Calculated properties

Within r²SCAN, an In atom (bonded to 6 O; 2.40 Å from the defect) at an O vacancy holding two H (charge +2; as one H on metal and a hydroxyl; the missing O was bonded to 1 In and 3 Zn; nearest metals Zn at 1.7 Å, In at 1.9 Å, Zn at 2.2 Å, Zn at 2.7 Å and In at 3.3 Å) in amorphous In-Zn mixed oxide with a molar In-to-Zn ratio of 1:2 (remark: such values missed their lab check, which had only other elements; a learned potential made the glass) is found to have a quadrupole coupling C_Q of ¹¹⁵In of -81 MHz and a field-gradient asymmetry η of 0.88.
An In atom (bonded to 6 O; 3.93 Å from the defect) at an O vacancy (charge +2; the missing O was bonded to 4 In; nearest metals In at 2.4 Å, In at 2.4 Å, In at 2.7 Å, In at 2.9 Å and Zn at 3.6 Å) in amorphous In-Zn oxide (In:Zn = 2:1) was studied in HSE06 on r²SCAN geometries (remark: such values missed their lab check, which had only other elements; a learned potential made the glass), where its quadrupole coupling C_Q of ¹¹⁵In equals -369 MHz.
An In atom (bonded to 5 O; 2.70 Å from the defect) at interstitial H (charge +1; as a hydroxyl; nearest metals In at 2.6 Å, Ga at 2.7 Å, In at 2.7 Å, In at 2.8 Å and In at 2.8 Å) in In-Ga-Zn oxide (amorphous, 3:1:1 metal atomic ratio) was studied in LAK on r²SCAN geometries (remark: such values missed their lab check, which had only other elements; a learned potential made the glass), where its quadrupole coupling C_Q of ¹¹⁵In equals 200 MHz.
An In atom (bonded to 5 O at 2.07 to 2.54 Å) in In-Ga-Zn oxide (amorphous, 4:1:1 metal atomic ratio) (quenched structure 6, no defects) was studied in r²SCAN with semicore states (remark: such values missed their lab check, which had only other elements; a learned potential made the glass), where its quadrupole coupling C_Q of ¹¹⁵In equals -194 MHz.
Within HSE06 on r²SCAN geometries, an In atom (bonded to 5 O and 1 H; to 5 O without the defect; 2.06 Å from the defect) at an O vacancy with one H 2.0 Å away (charge -1; as H on metal; the missing O was bonded to 1 In, 1 Ga and 1 Zn; the metals nearest to the vacant site are Zn at 1.6 Å, Ga at 1.7 Å, In at 2.3 Å, Zn at 3.4 Å and In at 3.4 Å) in In-Ga-Zn oxide (amorphous, 5:1:6 metal atomic ratio) (remark: such values missed their lab check, which had only other elements; a learned potential made the glass; it may ionize in a larger cell; metals trap two of the electrons, and in HSE06 such forms are almost never as stable as charge +1) is found to have a quadrupole coupling C_Q of ¹¹⁵In of -172 MHz.
An In atom (bonded to 5 O; 3.67 Å from the defect) at an O vacancy with one H 3.5 Å away (charge -1; as H on metal; the missing O was bonded to 3 In and 1 Zn; the metals nearest to the vacant site are In at 1.9 Å, In at 2.2 Å, In at 2.2 Å, In at 2.4 Å and Zn at 2.9 Å) in In-Ga-Zn oxide (amorphous, 4:2:3 metal atomic ratio) was studied in LAK on r²SCAN geometries (remark: such values missed their lab check, which had only other elements; a learned potential made the glass; it may ionize in a larger cell; metals trap two of the electrons, and in HSE06 such forms are almost never as stable as charge +1), where its quadrupole coupling C_Q of ¹¹⁵In equals -79 MHz.
An In atom (bonded to 6 O at 2.14 to 2.36 Å) in amorphous In-Ga mixed oxide with a molar In-to-Ga ratio of 1:2 (quenched structure 4, no defects) was studied in r²SCAN with semicore states (remark: such values missed their lab check, which had only other elements; a learned potential made the glass; the sign means little, as η is near 1), where its quadrupole coupling C_Q of ¹¹⁵In equals 111 MHz.
Within LAK on r²SCAN geometries, an In atom (bonded to 4 O; 3.89 Å from the defect) at an O vacancy holding one H (charge -1; as H on metal; the missing O was bonded to 3 In and 1 Zn; nearest metals In at 1.7 Å, Zn at 1.7 Å, In at 2.1 Å, In at 2.5 Å and Ga at 3.6 Å) in amorphous InGaZnO4 (remark: such values missed their lab check, which had only other elements; a learned potential made the glass; it may ionize in a larger cell; metals trap two of the electrons, and in HSE06 such forms are almost never as stable as charge +1) is found to have a quadrupole coupling C_Q of ¹¹⁵In of 186 MHz.